DFT results

We ran PET-OMat-S (machine-learned potential) on neutral antisite Co on the Fe sublattice (CoFe) (site 1 of 6) in Fe14CoNi (Cmmm) (supercell size: 32 atoms, reference: pure elements) and found that its E_f is -0.15 eV.